| crystal | system | theory | remark | O 1s binding energy (referenced to the vacuum level of the adsorbate-free surface, calibrated to one measured line) [eV] | O 1s core-level shift with respect to the substrate line [eV] |
|---|---|---|---|---|---|
| amorphous HfO2 with 6.7 OH per nm² | surface O atom (bonded to H and Hf, and to Ti of the adsorbate; accepting an H bond from O; 1.7 Å below the adsorbate-free surface's top heavy atom) beside the adsorbed product of the step O-H* + Ti(OiPr)4 → O-Ti(OiPr)3* + iPrOH, coverage 0.84 per nm² | PBEsol ΔSCF on r²SCAN+rVV10 geometries | its lab check passed, but had no case like this; one small patch, and a learned potential made the glass; the product may have lower forms | 536.25 | 1.74 |
| hydroxylated α-Al2O3(1-102), with 4.1 terminal OH and 4.1 bridging OH per nm² | O atom (bonded to H and C, and to Al of the surface; donating an H bond to O) of intact adsorbed acetic acid, coverage 0.82 per nm² | HSE06 ΔSCF on r²SCAN+rVV10 geometries | a bond of the surface opens | 537.71 | 1.95 |
| monoclinic ZrO2(001) after fluorination, with 7.5 F atoms/nm² in bridge sites | surface O atom (bonded to 2 Zr, and to Si of the adsorbate; level with the adsorbate-free surface's top heavy atom) beside reacted SiMe3Cl (split into C3H9Si (on O) and Cl (on Zr)), coverage 0.93 per nm² | PBEsol ΔSCF on r²SCAN+rVV10 geometries | its lab check passed, but had no case like this; other products may be lower | 536.82 | 0.60 |
| a-SiO2 capped with 2.1 trimethylsiloxy and 2.1 OH groups per nm² | O atom (in C2HF3O2; bonded to C, and to Si of the surface) of reacted CF3COOH (turned into C3H4F3O2 (with CH3 from the slab, on Si)), coverage 0.69 per nm² | PBEsol ΔSCF on r²SCAN+rVV10 geometries | its lab check passed, but had no case like this; one small patch, and a learned potential made the glass; the surface is metastable, as it has a lower form; other products may be lower | 537.09 | -0.46 |
| wurtzite ZnO(10-10) face after fluorination to 11.9 F atoms per nm² | surface O atom (bonded to 2 Zn, and to Al of the adsorbate; 1.6 Å below the adsorbate-free surface's top heavy atom) beside reacted AlCl3 (split into AlCl2 (on F and O) and Cl (on Zn)), coverage 0.75 per nm² | PBEsol ΔSCF on r²SCAN+rVV10 geometries | its lab check passed, but had no case like this; the surface is metastable, as it has a lower form; other products may be lower | 537.54 | 0.34 |